Calculated properties

formula, case, method, remark, result
interstitial O in the subsurface of Sc-terminated ScSi(010), "a, b, c with c < a < b, 1.7 atoms of O per nm², most favourable site in the first 2.15 Å under the surface", BEEF-vdW on rescaled rev-vdW-DF2 geometries, "the same calculation in rev-vdW-DF2 missed its lab check on pure metals; run without spin, though it may be magnetic", ΔE_abs of O vs. gas-phase H2O − H2 (negative = exothermic) -0.33 eV; energy relative to the adsorbed state O* 1.08 eV
subsurface interstitial S under the Si-terminated Mo3Si(110) surface, "1.5 S atoms/nm², most stable site up to 2.15 Å deep", BEEF-vdW on rescaled rev-vdW-DF2 geometries, "the same calculation in rev-vdW-DF2 missed its lab check on pure metals; a host atom moved far off its site; metastable, as a structure with a displaced host atom lies lower", ΔE_abs of S vs. gas-phase H2S − H2 (negative = exothermic) 2.83 eV; energy relative to the adsorbed state S* 4.52 eV
interstitial B in the subsurface of Al-terminated NiAl(100), "B: 1.5 at./nm², strongest-binding site ≤ 2.15 Å deep", r²SCAN+rVV10 on rescaled rev-vdW-DF2 geometries, "the same calculation in rev-vdW-DF2 missed its lab check on pure metals; the clean slab may be magnetic; a host atom moved far off its site; metastable, as a structure with a displaced host atom lies lower", ΔE_abs for BH3(g) → B(abs) + 3/2 H2(g) (negative if exothermic) 1.10 eV
subsurface N_i beneath Al/Rh-terminated RhAl(110), "1.3 × 10¹⁴ N atoms/cm², most stable position in the 2.15–4.3 Å depth range", BEEF-vdW on rescaled rev-vdW-DF2 geometries, the same calculation in rev-vdW-DF2 missed its lab check on pure metals, ΔE_abs for NH3(g) → N(abs) + 3/2 H2(g) (negative if exothermic) 3.60 eV; energy relative to the adsorbed state N* 2.43 eV